## ordered LiBa3.5Sr0.5MnWTeO12 (R3m)
r²SCAN+U results
largest atom-resolved magnetic moment: 4.19 Bohr magnetons
magnetization: 0.00 T
lowest energy among non-FM spin configurations, referenced to FM: -8 meV per magnetic atom

## MgVCrCuZnSn (C2/m)
r²SCAN results
largest atom-resolved magnetic moment: 3.44 Bohr magnetons

## Zr-Nb-Cr-Mn compound ZrNb3Cr2Mn6 (Cm)
r²SCAN results
largest atom-resolved magnetic moment: 3.04 Bohr magnetons
magnetization: 0.00 T
absolute spin polarisation at the Fermi level: 0.00 %

## Zn4TiO5 (zinc titanium oxide) (P-6m2)
r²SCAN+U results
largest atom-resolved magnetic moment: 0.11 Bohr magnetons
magnetization: 0.04 T
absolute spin polarisation at the Fermi level: 12 %

## Sr5CoP4 (strontium cobalt phosphide) (P21)
r²SCAN results
largest atom-resolved magnetic moment: 2.15 Bohr magnetons
magnetization: 0.00 T
lowest energy among non-FM spin configurations, referenced to FM: -25 meV per magnetic atom

## Co-Ni-Cu compound CoNiCu3 (R-3m)
r²SCAN results
remark: the magnetic order is undecided
largest atom-resolved magnetic moment: 1.95 Bohr magnetons
magnetization: 0.00 T
absolute spin polarisation at the Fermi level: 0.00 %
lowest energy among non-FM spin configurations, referenced to FM: -1 meV per magnetic atom

## LiMn2Co2Sb2 (lithium manganese cobalt antimonide) (P-4m2)
r²SCAN results
largest atom-resolved magnetic moment: 3.69 Bohr magnetons
magnetization: 0.78 T
absolute spin polarisation at the Fermi level: 83 %
lowest energy among non-FM spin configurations, referenced to FM: 53 meV per magnetic atom

## Ho3Co11B4 (holmium cobalt boride) (P6/mmm)
r²SCAN results
remark: 4f moments left out; the magnetic order is undecided
largest atom-resolved magnetic moment: 1.97 Bohr magnetons
magnetization: 0.60 T
absolute spin polarisation at the Fermi level: 51 %
lowest energy among non-FM spin configurations, referenced to FM: 3 meV per magnetic atom
experiment: Ho3Co11B4 (phase not stated): saturation moment per atom 0.7656 μB (4.2 K, at 8 T)

## Sr-Ta-Ni compound Sr3Ta3Ni4 (Pbcm)
r²SCAN results
remark: the magnetic order is undecided
largest atom-resolved magnetic moment: 0.18 Bohr magnetons
magnetization: 0.02 T
absolute spin polarisation at the Fermi level: 2 %

## Mo2MnB2 (P4/mbm)
r²SCAN results
largest atom-resolved magnetic moment: 2.75 Bohr magnetons
magnetization: 0.00 T
absolute spin polarisation at the Fermi level: 0.00 %
lowest energy among non-FM spin configurations, referenced to FM: -20 meV per magnetic atom

## Bi2FeO5 (bismuth iron oxide) (P21)
r²SCAN+U+rVV10 results
largest atom-resolved magnetic moment: 3.94 Bohr magnetons
magnetization: 0.00 T
lowest energy among non-FM spin configurations, referenced to FM: -167 meV per magnetic atom

## BaNi2TiO6 (Cmc21)
r²SCAN+U results
largest atom-resolved magnetic moment: 0.96 Bohr magnetons
magnetization: 0.00 T
lowest energy among non-FM spin configurations, referenced to FM: -8 meV per magnetic atom